DFT results

CsCl-type PdCa (Pm-3m, No. 221) by r²SCAN => L* (CIELAB colour) 85, color coordinate a* 1, CIELAB b* 18, C*ab 18
InPd2Dy (Fm-3m, No. 225) by r²SCAN => L* (CIELAB colour) 75, color coordinate a* 8, CIELAB b* 35, C*ab 36
ScMgCo4B4 (P4/mmm) by r²SCAN => L* (CIELAB colour) 77, color coordinate a* 0.00, CIELAB b* 4, C*ab 4
ScTiNi4 (F-43m) by r²SCAN => L* (CIELAB colour) 85, color coordinate a* 4, CIELAB b* 7, C*ab 8
SnAl5Sr3Ba2 (P-6m2, No. 187) by r²SCAN => L* (CIELAB colour) 77, color coordinate a* 3, CIELAB b* -1, C*ab 3
Sc2NiSi3 (Fmmm) by r²SCAN => L* (CIELAB colour) 75, color coordinate a* 1, CIELAB b* 3, C*ab 3
Y2Pd3CuGa4 (P-4m2) by r²SCAN => L* (CIELAB colour) 83, color coordinate a* 2, CIELAB b* 17, C*ab 17
Sn3Au2Sr (C2/m, No. 12) by r²SCAN => L* (CIELAB colour) 80, color coordinate a* 1, CIELAB b* 1, C*ab 1